First-principles data

Crystal	Space group	Case	Theory	Result
orthorhombic BGaNP	Pmm2, #25	on the lattice of AlBNP	r2SCAN+rVV10	mean nearest-neighbour (NN) spacing 1.762 Å; mean first-shell distance ⟨R⟩ for the Ga site 1.738 Å
monoclinic BaO₆SrTi₂	Cm, #8	+3% biaxial strain in the (001) plane, other dimensions held	DFT-PBE	mean nearest-neighbour (NN) spacing 2.037 Å; shortest Sr nearest-neighbour distance 2.639 Å; first-shell Sr bond distance (max.) 3.213 Å
monoclinic Al₂Ga₆NP₇	Pm, #6	+1.6% biaxial strain in the (100) plane, other dimensions held	DFT-PBE	mean nearest-neighbour (NN) spacing 2.298 Å; shortest P nearest-neighbour distance 2.359 Å; first-shell P bond distance (max.) 2.469 Å
tetrataenite (FeNi)	-	+3% biaxial strain in the (110) plane, other dimensions held	DFT-PBEsol	mean nearest-neighbour (NN) spacing 2.504 Å; shortest Ni nearest-neighbour distance 2.504 Å; first-shell Ni bond distance (max.) 2.558 Å
VSiC2	P3m1	on the lattice of NbSiC2	DFT-r2SCAN	mean nearest-neighbour (NN) spacing 1.977 Å; mean V-site bond distance (CN = 4) 2.022 Å
spinel CdIn₂O₄	Fd3̄m, #227	+1.5% biaxial strain in the (001) plane, other dimensions held	DFT-PBEsol	mean nearest-neighbour (NN) spacing 2.196 Å; shortest Cd nearest-neighbour distance 2.223 Å; first-shell Cd bond distance (max.) 2.223 Å
rock-salt PbTe	Fm-3m	+2.4% biaxial strain in the (111) plane, other dimensions held	DFT (LDA)	mean nearest-neighbour (NN) spacing 3.246 Å; shortest Te nearest-neighbour distance 3.246 Å; first-shell Te bond distance (max.) 3.246 Å
orthorhombic Ni₃PtSi₄	Pmc2₁, #26	+3% biaxial strain in the (001) plane, other dimensions held	DFT-PBE	mean nearest-neighbour (NN) spacing 2.355 Å; shortest Pt nearest-neighbour distance 2.412 Å; first-shell Pt bond distance (max.) 2.908 Å
BiO₄S₄Ta₂Y	-	two-dimensional structure	DFT-PBEsol	mean nearest-neighbour (NN) spacing 2.198 Å; z_max − z_min of the atomic positions 2.568 Å; cell parameter a 6.802 Å; b lattice parameter 12.57 Å; mean Y-site bond distance (CN = 3) 2.338 Å
orthorhombic Pb₂S₂SeSn	Imm2, #44	+3% biaxial strain in the (001) plane, other dimensions held	DFT-PBEsol	mean nearest-neighbour (NN) spacing 2.960 Å; shortest S nearest-neighbour distance 2.925 Å; first-shell S bond distance (max.) 3.052 Å
orthorhombic BaHf₂O₆Sr	Imm2, #44	on the lattice of BaSrTi2O6	DFT-PBE	mean nearest-neighbour (NN) spacing 2.122 Å; mean Hf-site bond distance (CN = 6) 2.033 Å
tetragonal GaNbO₆Sr₂	P4/mmm, #123	on the lattice of Sr2ScNbO6	DFT-PBEsol	mean nearest-neighbour (NN) spacing 2.131 Å; mean Ga-site bond distance (CN = 6) 2.040 Å
WMo3	P2/m	+4.5% uniaxial strain along [100], other dimensions held	DFT-PBEsol	mean nearest-neighbour (NN) spacing 2.724 Å; shortest Mo nearest-neighbour distance 2.722 Å; first-shell Mo bond distance (max.) 2.835 Å
beta-quartz O₂Si	-	-4.5% uniaxial strain along [1-100], other dimensions held	DFT-PBEsol	mean nearest-neighbour (NN) spacing 1.601 Å; shortest O nearest-neighbour distance 1.600 Å; first-shell O bond distance (max.) 1.605 Å
monoclinic LuO₈ScTa₂	P2, #3	+3% uniaxial strain along [001], other dimensions held	DFT-PBE	mean nearest-neighbour (NN) spacing 1.995 Å; shortest O nearest-neighbour distance 1.913 Å; first-shell O bond distance (max.) 2.299 Å
hexagonal BBiInPd₆	P6̄, #174	on the lattice of Pd6AlBBi	DFT-r2SCAN	mean nearest-neighbour (NN) spacing 2.486 Å; mean In-site bond distance (CN = 11) 2.792 Å
orthorhombic Ag₆Cu₆SbSn₃	Pmm2, #25	-4.5% biaxial strain in the (001) plane, other dimensions held	DFT-PBEsol	mean nearest-neighbour (NN) spacing 2.673 Å; shortest Ag nearest-neighbour distance 2.637 Å; first-shell Ag bond distance (max.) 3.061 Å
tetragonal ordered Sn₀.₅Si₀.₅O₂	I4̄, #82	on the lattice of GeSiO4	DFT-PBEsol	mean nearest-neighbour (NN) spacing 1.684 Å; mean Sn-site bond distance (CN = 4) 1.942 Å
Au3CuBi4	P2/m	on the lattice of Au3CuSn4	DFT-PBEsol	mean nearest-neighbour (NN) spacing 2.728 Å; mean Bi-site bond distance (CN = 6) 2.821 Å
orthorhombic Cu₃Ni₃Sn₂	Amm2, #38	-4.5% biaxial strain in the (001) plane, other dimensions held	DFT-PBE	mean nearest-neighbour (NN) spacing 2.518 Å; shortest Sn nearest-neighbour distance 2.563 Å; first-shell Sn bond distance (max.) 2.710 Å
tetragonal GaN₃Sc₂	P4/mmm, #123	on the lattice of Sc2AlN3	DFT-PBEsol	mean nearest-neighbour (NN) spacing 2.144 Å; mean Ga-site bond distance (CN = 6) 2.170 Å
cubic perovskite F₃RbZn	Pm3̄m, #221	+1.5% shear strain between [110] and [001]	DFT-PBEsol	mean nearest-neighbour (NN) spacing 2.223 Å; shortest F nearest-neighbour distance 2.055 Å; first-shell F bond distance (max.) 2.055 Å
trigonal Te	P3221	+1.6% biaxial strain in the (0001) plane, other dimensions held	r2SCAN+D3(BJ)	mean nearest-neighbour (NN) spacing 2.843 Å; shortest Te nearest-neighbour distance 2.843 Å; first-shell Te bond distance (max.) 2.843 Å
tetragonal ordered In₀.₅Ga₀.₅P	P4̄m2, #115	on the lattice of InGaAs2	DFT-PBE	mean nearest-neighbour (NN) spacing 2.553 Å; mean P-site bond distance (CN = 4) 2.586 Å
Ta2NbGe6	C222	+3% biaxial strain in the (010) plane, other dimensions held	DFT-PBEsol	mean nearest-neighbour (NN) spacing 2.726 Å; shortest Ta nearest-neighbour distance 2.736 Å; first-shell Ta bond distance (max.) 2.934 Å
KCdSb	P63mc	on the lattice of KZnSb	DFT-PBEsol	mean nearest-neighbour (NN) spacing 2.938 Å; mean Cd-site bond distance (CN = 3) 2.658 Å
monoclinic CGeSi₁₀	Cm, #8	+3.38% shear strain between [010] and [001]	DFT-PBE	mean nearest-neighbour (NN) spacing 2.219 Å; shortest Ge nearest-neighbour distance 2.208 Å; first-shell Ge bond distance (max.) 2.454 Å
ordered SnSe₀.₅Te₁.₅	-	two-dimensional structure	DFT-PBEsol	mean nearest-neighbour (NN) spacing 2.762 Å; z_max − z_min of the atomic positions 4.894 Å; cell parameter a 4.093 Å; b lattice parameter 6.827 Å; mean Sn-site bond distance (CN = 6) 3.150 Å
trigonal Al₂As₃In₄Sb₃	P3m1, #156	+1.6% uniaxial strain along [11-20], other dimensions held	DFT-PBEsol	mean nearest-neighbour (NN) spacing 2.638 Å; shortest Sb nearest-neighbour distance 2.671 Å; first-shell Sb bond distance (max.) 2.843 Å
monoclinic BrCd₂ClMg₂P₂	C2, #5	+1.5% uniaxial strain along [010], other dimensions held	DFT-PBE	mean nearest-neighbour (NN) spacing 2.484 Å; shortest Cl nearest-neighbour distance 2.443 Å; first-shell Cl bond distance (max.) 2.443 Å
orthorhombic O₄SbSc	Cmmm, #65	+5.4% shear strain between [001] and [010]	DFT-PBE	mean nearest-neighbour (NN) spacing 2.013 Å; shortest O nearest-neighbour distance 1.976 Å; first-shell O bond distance (max.) 2.182 Å
SnMoTe4	-	sheet	DFT-PBE	mean nearest-neighbour (NN) spacing 2.790 Å; z_max − z_min of the atomic positions 3.683 Å; cell parameter a 3.661 Å; b lattice parameter 7.198 Å; mean Te-site bond distance (CN = 3) 2.909 Å